r2SCAN ΔSCF gives an Al atom (bonded to 1 H at 1.78 Å, 1 O at 1.97 Å and 4 Ti at 2.74 to 2.88 Å; bonded to the added H; in the electrode's outer plane) at interstitial H (0.9 Å outside the electrode's outer plane) in a stack of HfO2 (amorphous) contacted on both sides by Ti3AlC(001) (remark: atoms' shifts narrowly missed their lab check; one small model of the interface; the stack's own moments are left out; the frozen core made Al's shifts 12% off in test molecules) an Al 2p XPS chemical shift from the mean line of the electrode interior in the defect-free stack of 0.67 eV.

DFT-r2SCAN predicts that a Zn atom (bonded to 3 O and 1 H; to 4 O without the defect; 1.67 Å from the defect) at interstitial H (charge -1; as H on metal; nearest metals Zn at 1.6 Å, Zn at 1.7 Å, In at 2.9 Å, In at 3.3 Å and Zn at 3.6 Å) in amorphous In-Zn-O with In:Zn = 2:1 (remark: such values missed their lab check; a learned potential made the glass; usually not the lowest form at this charge; includes a lasting rearrangement of the glass) has a ⁶⁷Zn quadrupole coupling C_Q (eQV_zz/h) of -10.9 MHz and an EFG tensor asymmetry of 0.65.

DFT-HSE06 gives a gallium vacancy defect paired with oxygen on the phosphorus site (Vac_Ga–O_P) in GaP (gallium phosphide) (charge -1, spin 1/2, about C1 symmetry, nucleus: Ga with 4 P at 2.34 to 2.38 Å, 2.34 Å from the atom with the most spin) (remark: the isotropic part lacks core polarization) a smallest-magnitude principal value of the ⁶⁹Ga hyperfine tensor of -38.6 MHz, a ⁶⁹Ga A-tensor eigenvalue of intermediate magnitude of -41.7 MHz and a principal value of A(⁶⁹Ga) with the greatest magnitude of -43.9 MHz.

rev-vdW-DF2 predicts that the band of the N-H stretch of weakly hydrogen-bonded NH bonded to three Al (one mode per cell) at the reacting site before the step O-H* + HfCl4 → O-HfCl3* + HCl on saturated AlN(10-10) with one Al–OH bond per topmost Al and one N–H bond per topmost N (0.9 nm² per periodic cell) (remark: not checked against measurements) has an infrared intensity I⊥ (per cell, field perpendicular to the surface plane) of 18 km/mol.

DFT-r2SCAN predicts that a Ga atom (bonded to 4 O; to 5 O without the defect; 2.79 Å from the defect) at an O vacancy with one H 2.9 Å away (charge -1; as H on metal; the missing O was bonded to 4 Ga; the metals nearest to the vacant site are Ga at 1.4 Å, Ga at 1.5 Å, Ga at 2.4 Å, Ga at 3.5 Å and Ga at 3.8 Å) in amorphous In-Ga-O with In:Ga = 1:5 (remark: not checked against measurements; a learned potential made the glass; metals trap two of the electrons, and in HSE06 such forms are almost never as stable as charge +1; without the cell's charged background, about 0.2 eV higher per unit of positive charge; with the core hole its sign may differ) has an initial-state Ga 1s binding energy relative to the average for gallium in the defect-free film of -0.16 eV and a ΔEB(Ga 1s, initial state) with respect to the same site in the defect-free cell of -0.10 eV.

HSE06 on r2SCAN geometries gives an O atom (bonded to 2 Ga and 1 Zn; 2.64 Å from the defect) at an O vacancy holding two H (charge +2; as one H on metal and a hydroxyl; the missing O was bonded to 1 In, 2 Ga and 1 Zn; nearest metals Ga at 1.8 Å, Ga at 2.3 Å, In at 2.4 Å, Zn at 2.8 Å and Ga at 3.4 Å) in amorphous oxide with a metal composition of In:Ga:Zn = 2:3:1 (remark: such values missed their lab check; a learned potential made the glass) an oxygen-17 quadrupolar coupling C_Q of 4.90 MHz.

DFT-r2SCAN predicts that a near-interface O vacancy complexed with 2 H atoms for SiO2 on the polar faces of GaN (0.7 Å from the Ga-face GaN (0001) interface (interface 1) into the amorphous SiO2) (remark: one site in one model; a metastable level in HSE06; the same calculation in HSE06 missed its lab check) has a (+2/+1) charge transition level above the VBM of GaN of 1.79 eV and a (+1/0) charge transition level above the VBM of GaN of 0.65 eV.

DFT-r2SCAN predicts that a Zn atom (bonded to 4 O; 2.86 Å from the defect) at interstitial H (charge -1; as H on metal; nearest metals Ga at 1.6 Å, Zn at 2.9 Å, Zn at 3.1 Å, Ga at 3.2 Å and Zn at 3.4 Å) in amorphous Ga-Zn oxide (Ga:Zn = 1:2) (remark: such values missed their lab check; a learned potential made the glass; usually not the lowest form at this charge) has a ⁶⁷Zn quadrupole coupling C_Q (eQV_zz/h) of 22.6 MHz and an EFG tensor asymmetry of 0.51.

r2SCAN molecular dynamics gives the recoil ejection of F from the surface of m-HfO2(001), bare and reconstructed, then with O replaced by 2 F at 5.7 per nm² (T = 0 K, cell area A = 1.06 nm², E_recoil = 8.017 eV, outward and ⊥ surface, outermost F bound to 1 surface Hf, single trajectory) (remark: the fragment may still share charge with the slab where its flight was stopped) a restoring force on F at 6.17 fs of 3.73 eV/Å, a restoring force on F at 13.24 fs of 3.02 eV/Å, a restoring force on F at 20.08 fs of 2.17 eV/Å, a restoring force on F at 29.55 fs of 1.35 eV/Å, a restoring force on F at 40.37 fs of 0.85 eV/Å and a restoring force on F at 50.21 fs of 0.37 eV/Å.

ωB97X-D3(BJ) gives the formation of Ta(CH3O)4(HCHO) and H2 from Ta(CH3O)5 and a free H atom via gas-phase abstraction a change in entropy from reactants to products at 298 K and 1 bar of 23.6 J/(mol K) and a ZPE contribution to the enthalpy of reaction of -11.7 kJ mol⁻¹.

BEEF-vdW on rev-vdW-DF2 geometries predicts that an ordered monolayer of the carboxylic acid C12H25NO2 (R-COOH → RCOO* + ½ H2, R = 11-aminoundecyl) on bare Ir(111) (3.93 molecules per nm², 1 per cell) (remark: not checked against measurements) has a Φ_bare of 5.71 eV.

DFT-r2SCAN gives an In atom (bonded to 4 O and 1 H; to 5 O without the defect; 1.89 Å from the defect) at two interstitial H from a split H2 (charge 0; as one H on metal and a hydroxyl; the metals nearest to either H are Zn at 1.9 Å, In at 1.9 Å, Ga at 2.4 Å, In at 2.5 Å and Zn at 3.2 Å) in amorphous InGaZnO4 of low density (4.75 g/cm³) (remark: not checked against measurements; a learned potential made the glass; with the core hole its sign may differ) an initial-state In 1s binding energy relative to the average for indium in the defect-free film of 0.37 eV and a ΔEB(In 1s, initial state) with respect to the same site in the defect-free cell of 0.03 eV.

DFT-HSE06 predicts that a V_O–S pair near the orthorhombic Hf0.5Zr0.5O2(100)/amorphous SiO2 heterointerface (d = 0.3 Å from interface 1, in the o-Hf0.5Zr0.5O2 region) (remark: one site in one model; the defect moves or rebonds away from this site; its depth differs with its charge) has a net spin magnetic moment in charge state +4 of 0.00 μB, a shortest bond distance from the S atom, to a neighbouring O, charge state +4 of 1.553 Å and an atomic charge of S in the intrinsic atomic orbital basis, charge state +4 of 0.94 e.

B3LYP-D4/C-PCM gives the aqueous cleavage of the Si-N bond of Si(OSiH3)3-NHSiH3 (a cluster model of silicon oxynitride) by H3PO4 with H3O⁺ (3 further explicit waters, etchant at 1 mol/L, its parts already together, associative path) (remark: this method missed its lab check; ωB97M-V's Si-N barriers are far below those from measured etch rates) an increase in Gibbs energy at 25 °C across the pair of points setting the barrier in ωB97M-V of 36.3 kJ mol⁻¹.

r2SCAN+rVV10 gives a shorted capacitor of wurtzite GaN (0001) between SrO-ended SrNbO3(001) electrodes (8 cation planes thick, cubic perovskite SrNbO3 strained to fit the film, abrupt single-domain model) (remark: not checked against measurements; an electrode reconstructed; carriers spilled into the film in r2SCAN+rVV10, so barriers and fields reflect a pinned band edge, not the interface) a polarisation perpendicular to the film for its central atomic structure at E = 0, relative to the h-BN-like layered phase of 126.0 μC cm⁻² and an electric flux density D at mid-thickness of the film of 118.0 μC cm⁻².

DFT-r2SCAN predicts that cleavage through a sheet of interstitial H in the (111) plane of Rh [Fm-3m] (15.99 H per nm² or 1 per primitive cell of the plane, neutral cell, cut between atomic planes 2.19 Å apart) has a rigid decohesion energy at an opening of 0.25 Å of 0.347 J m-2, a rigid decohesion energy at an opening of 0.45 Å of 0.835 J m-2, a rigid decohesion energy at an opening of 0.65 Å of 1.323 J m-2, a rigid decohesion energy at an opening of 0.9 Å of 1.833 J m-2, a rigid decohesion energy at an opening of 1.4 Å of 2.466 J m-2 and a rigid decohesion energy at an opening of 2.2 Å of 2.870 J m-2.

r2SCAN with half a core hole predicts that an O atom (neighbours In at 2.09 Å (which has 6 O), In at 2.17 Å (6 O), In at 2.22 Å (6 O)) in amorphous In-Ga-O with In:Ga = 2:1 (undefected host, quenched structure no. 8, broadening width 1 eV, energies corrected to reproduce the experimental peak in ZnO) (remark: such values missed their lab check; a learned potential made the glass) has an O K-edge absorption onset at a cross section of 0.25 Mb of 530.34 eV, an O K-edge XAS centroid (528–548 eV) of 538.15 eV, a location of the 1st of 3 maxima in the O K-edge absorption cross-section of 532.1 eV, an O K-edge NEXAFS peak energy (2nd peak out of 3) of 536.9 eV and a position of the 3rd of 3 oxygen K-edge X-ray absorption peaks of 539.3 eV.

r2SCAN ΔSCF on HSE06 geometries gives an As atom (bonded to 1 As at 2.44 Å, 1 Al at 2.46 Å, 1 Ga at 2.60 Å and 1 In at 2.70 Å; 4.3 Å from the defect's centre; 1.2 Å into the In0.5Ga0.5As from the interface) at a regular As-As bond with added 2 H (charge +2; 1.1 Å into the In0.5Ga0.5As from the interface) in a stack of Al2O3/As-terminated In0.5Ga0.5As(001) (remark: atoms' shifts narrowly missed their lab check; one small model of the interface; the alloy is an ordered stand-in; atoms move off their sites) an As 3d core-level shift relative to the mean binding energy inside defect-free In0.5Ga0.5As of 0.95 eV.

PBE0-D3(BJ)//ωB97X-D3(BJ) gives the pre-reaction complex of the gas-phase protolysis Ga(CH3O)2F + CH3OH → Ga(CH3O)3 + HF (spin-zero state) (remark: not checked against measurements) a ΔH(298 K) relative to separated reactants of -83.8 kJ mol⁻¹.

r2SCAN + T-matrix and Boltzmann transport gives sulfur on the nitrogen site (S_N) in beta-silicon nitride [P63/m, hexagonal] (N site at Wyckoff 2c (3-fold axis), q = -1, without phonon–carrier scattering, orientational average) (remark: this method missed its lab check on dopants that give free carriers; the defect's scattering is probably a little low; this method makes the pure crystal's conductivity far too high; a defect's relative effect may be much too large) a defect density required to reduce the lattice thermal conductivity by 10% at 300 K of 6.5e+18 cm^-3 and a defect density required to reduce the lattice thermal conductivity by 50% at 300 K of 1e+20 cm^-3.

r2SCAN+rVV10 predicts that the reaction NH3(g) + CH3* → NH2* + CH4(g) (exchange with a surface group; the molecule's H atom bonds to the surface group's C atom, and the rest of the molecule stays on the surface) at a surface Ga atom on Al0.5Ga0.5N(0001) that is otherwise H-covered (H on three top atoms in four, a neighbouring Ga bears H, 1.02 nm² cell) (remark: one random arrangement of the alloy) has a Δμz per cell (z outward, surface after the step minus surface before, any gaseous product removed) of 0.27 e Å.

rev-vdW-DF2 gives SiHF(ads) → SiF(ads) + H(ads) on Si-terminated Mo5Si3(110) (remark: the barrier may be too low, as DFT didn't follow the whole path) a Si–H distance in the transition state, breaking bond of 1.92 Å, a TS imaginary mode frequency with a frozen slab (absolute value) of 315 cm-1, a net charge on the adsorbate at the saddle point (Bader partitioning) of -0.30 e and a ΔE_ZPE‡ for the forward reaction of -0.06 eV.

transition-state theory on r2SCAN+rVV10 predicts that the reaction Si-Si + HCl → Si-Cl + H-Si of one molecule with one Si-Si bond in amorphous silicon nitride with excess silicon and 13 at.% incorporated H (SiN:H, simulated as Si52N56H16) (single 2.43 Å Si–Si bond, a low-TS choice, attacked Si linked to 3 N and 1 Si, leaving Si linked to 1 H, 2 N and 1 Si at angles of 106°, 110° and 117° to the bond) (remark: not checked against measurements; the glass is a bond-switching model; the highest of 2 saddles; the attacked bond doesn't fully break; a higher saddle may lie on the way; no tunnelling or back reaction) has a common logarithm of the preexponential factor A in s⁻¹ (T = 25 °C, zero-point contribution included) of 13.6, a log10 of the first-order rate constant in s⁻¹ at 400 °C for a molecule adjacent to the bond of 3.8, a log10 per-bond rate (s⁻¹, equilibrated with 1 bar of gas, 400 °C) of -0.3, a common logarithm of the preexponential factor A in s⁻¹ (T = 400 °C, zero-point contribution included) of 13.1, a log10 of the first-order rate constant in s⁻¹ at 900 °C for a molecule adjacent to the bond of 7.6 and a log10 per-bond rate (s⁻¹, equilibrated with 1 bar of gas, 900 °C) of 2.3.

PBEsol at r2SCAN's lattice predicts that Mg on Si's site next to interstitial O in 4H-SiC [P63mc] (4H polytype, charge -1, Cs symmetry, local vibrational mode: the 2nd highest of 2, mostly of atoms other than the defect's O) has a harmonic frequency of 992 cm-1.

PBEsol on r2SCAN geometries predicts that Sc migration by the vacancy mechanism in TaSi2 [P6222] (on Ta's site, paired with a vacancy of Ta, rich limits set by the pure elements or spontaneous vacancies, ignoring other compounds) (remark: the same calculation in r2SCAN missed its lab check; an upper bound; diffusion in real samples may be far faster) has an activation energy of diffusion with equilibrium vacancies, Ta-rich of 8.91 eV and an activation energy of diffusion with equilibrium vacancies, Si-rich of 7.17 eV.

r2SCAN+rVV10 predicts that a freestanding (110)-oriented tetragonal Hf0.5Zr0.5O2 (P42/nmc) thin film with a thickness of 6 cation layers (indices in the a, b, c = 3.6, 3.6, 5.2 Å setting, Hf/Zr alternating plane by plane, after adsorption of 4 H2O per side per 26 Å² cell) (remark: this method missed its lab check; the bare film is only metastable) has a [E(slab + n H2O) − E(bare slab) − n E(H2O)]/n of -1.378 eV.

DFT-r2SCAN gives a Ga atom (bonded to 4 O; 3.26 Å from the defect) at interstitial H (charge -1; as a hydroxyl; nearest metals Ga at 2.4 Å, In at 2.5 Å, In at 2.6 Å, Ga at 3.1 Å and In at 3.2 Å) in amorphous In-Ga-O with In:Ga = 1:1 (remark: not checked against measurements; a learned potential made the glass; metals trap two of the electrons, and in HSE06 such forms are almost never as stable as charge +1; includes a lasting rearrangement of the glass; without the cell's charged background, about 0.2 eV higher per unit of positive charge; with the core hole its sign may differ) an initial-state Ga 1s binding energy relative to the average for gallium in the defect-free film of -0.10 eV and a ΔEB(Ga 1s, initial state) with respect to the same site in the defect-free cell of -0.02 eV.

r2SCAN+rVV10 gives O/NiAl(110) with 8.7 O atoms nm⁻² adsorbed on the originally clean surface (0.92 nm² slab cell) (remark: a rebuilt layer, which a real surface needn't reach; from a provisional projection) an ICOHP averaged over the bonds from added O to its Al neighbours (3 bonded, one or more over 0.6 Å higher than the O) of -5.24 eV and a bond order (ICOBI) averaged over the bonds from added O to its Al neighbours (3 bonded, one or more over 0.6 Å higher than the O) of 0.50.

LAK on r2SCAN geometries gives cubic ZnS (F-43m) with Cl on 3.12% of the S sites (8.0×10²⁰ cm⁻³) (periodic array of neutral dopants, at the undoped r2SCAN lattice, no spin-orbit coupling) (remark: not checked against measurements; the sampled k-points may miss some valleys) a Fermi level relative to the conduction band minimum of the undoped host at the same electron concentration with a jellium background of 0.922 eV.

r2SCAN+rVV10 gives one Ar atom in non-crystalline GeO2 (lowest-energy interstitial site of one cell, centre 3.38 Å from the nearest pristine host atom, shortest contact with the host Ar···O 3.39 Å) (remark: not checked against measurements; a learned potential made the glass) a ΔE_sol (free gas → dissolved state, negative if exothermic) of -0.26 eV and a zero-point correction to the dissolution energy of 0.01 eV.

r2SCAN+rVV10//rev-vdW-DF2 gives the reaction CH3OH* → CH2OH* + H* on Ru(0001) precovered with 5.9 CH3 per nm² (1.02 nm² cell) (remark: the same calculation in rev-vdW-DF2 missed its lab check on clean surfaces' barriers; any barrier to entering the layer is left out) an Ea,app (from the gas-phase reactant) of 0.12 eV.

harmonic transition-state theory on rev-vdW-DF2 predicts that O3(ads) → O2(ads) + O(ads) on the Ni(111) surface (remark: this method missed its lab check on barriers; it probably has a faster way to split; no saddle, as the path falls straight to the products; further bonds break past the saddle) has a log10 kb (s⁻¹ per site, unit coverages) at 300 °C of -8.6.